Computed values

hexagonal HfNi6Ge6 in P6/mmm, No. 191 was studied in PBEsol, where its lowest optical phonon at the zone centre (negative if imaginary) equals -55.96 cm⁻¹.
Within MN12-SX, trigonal SrBi2S6 in P-31m, No. 162 is found to have a computed band gap of 0.73 eV.
Within r²SCAN, orthorhombic Ba2CoAgN2 in Pmmm, No. 47 is found to have a density of states within about 0.4 eV of the Fermi level of 0.476 states/eV per atom and a largest spin moment on one atom of 1.558 μB.
tetragonal Pb2YFe3O8 in P4/mmm, No. 123 (on the lattice of Ba2YFe3O8) was studied in PBEsol, where its density of states within about 0.4 eV of the Fermi level equals 0.412 states/eV per atom, its spin polarisation near the Fermi level equals -60.19 % and its largest spin moment on one atom equals 3.174 μB.
Within DD-r²SCANH, MgZnSSe in Pm (-1.6% biaxial strain in the (001) plane) is found to have a computed band gap of 3.70 eV.
Within PBEsol, tetragonal ordered InAs0.875Sb0.125 in P-4m2, No. 115 (+2.4% biaxial strain in the (001) plane) is found to have an energy relative to the unstrained cell of 6.375 meV/atom and a mean in-plane stress, positive in tension of 1.504 GPa.
Within r²SCAN, hexagonal Mn3Sn (at 2 GPa) is found to have a net moment of 2.74 μB per atom.
Within PBEsol, trigonal Cd3ZnS3Te in P3m1, No. 156 is found to have a volume of 25.5 Å³ per atom.
stannite-type Cu2CdGeTe4 (-1% uniaxial strain along [001]) was studied in r²SCAN, where its energy relative to the unstrained cell equals 0.367 meV/atom and its uniaxial stress, positive in tension equals -0.365 GPa.
Within PBEsol, orthorhombic Ti4MoGeSi2 in Cmmm, No. 65 is found to have a density of states within about 0.4 eV of the Fermi level of 0.730 states/eV per atom, a shear modulus (Hill average) of 60.66 GPa, a Young's modulus (Hill average) of 161.8 GPa, a highest zone-centre vibration of the computed cell of 367.0 cm⁻¹, an energy relative to the Imm2 order of -56.80 meV/atom and a Poisson's ratio (Hill average) of 0.334.
Within HSE06, cubic WCu7 in Fm-3m, No. 225 is found to have an energy of formation of 0.45 eV per atom.
Within PBEsol, LiNbRhGa in F-43m is found to have a hole mass (harmonic mean over directions) of 0.254 m_e, a shear modulus (Hill average) of 82.20 GPa, a Young's modulus (Hill average) of 211.9 GPa, an elastic constant C11 of 228.3 GPa and an elastic constant C12 of 136.4 GPa.
Within MACE-MPA-0 (machine-learned potential), monoclinic In4Al2NAs5 in Pm, No. 6 (remark: without LO-TO splitting) is found to have a top optical phonon of 449 cm⁻¹.
hexagonal NaFeH3 in P63/mmc, No. 194 (spins 90° spiral) was studied in PBEsol, where its largest spin moment on one atom equals 0.066 μB.
trigonal NbWMoS6 in P3m1, No. 156 was studied in HSE06+D3(BJ), where its lowest optical phonon at the zone centre (negative if imaginary) equals 33.27 cm⁻¹.
rhombohedral CaMoF6 in R-3m, No. 166 was studied in r²SCAN, where its density of states within about 0.2 eV of the Fermi level equals 0.718 states/eV per atom, its spin polarisation near the Fermi level equals 100 % and its largest spin moment on one atom equals 1.739 μB.